First-principles data

Q: What does LAK ΔSCF on r²SCAN geometries give for an O atom (bonded to 2 Al at 1.73 to 1.84 Å and 1 Mg at 1.93 Å; bonded to the added Mg; 3.8 Å into the amorphous Al2O3 from the electrode's outer plane) at Mg on Al's site (2.5 Å into the amorphous Al2O3 from the electrode's outer plane) in a stack of amorphous Al2O3 layer between (110)-oriented molybdenum electrodes with an additional 6.2 oxygen atoms per square nanometre (remark: atoms' shifts narrowly missed their lab check; one small model of the interface; the stack has a lower, rebuilt form; the shift's zero is unsure by a few tenths of an eV)?
A: The O 1s XPS chemical shift from the mean binding energy 3–5.5 Å from the metal electrode in defect-free amorphous Al2O3 is -1.08 eV.

Q: What does PBEsol ΔSCF on r²SCAN+rVV10 geometries give for a surface Hf atom (bonded to 6 O and 2 H, and to B of the adsorbate; 1.3 Å below the adsorbate-free surface's top heavy atom) beside reacted B2H6 (rearranged) on clean m-HfO2(-111) (coverage = 0.76/nm2) (remark: its lab check passed, but had no case like this; its calibration, in a metal, may not carry over; other products may be lower; less sure for a transition metal in a compound)?
A: The Hf 4f7/2 core-electron binding energy (CEBE) from the adsorbate-free substrate's vacuum level on a scale anchored to one measured line is 21.32 eV.